First-principles data

LiNbO3-type lithium osmate by r2SCAN => calculated density 8.33 g/cc, E_coh 5.16 eV atom⁻¹
Li3BO3 in P63/m by r2SCAN => magnetic moment 0.00 μB per atom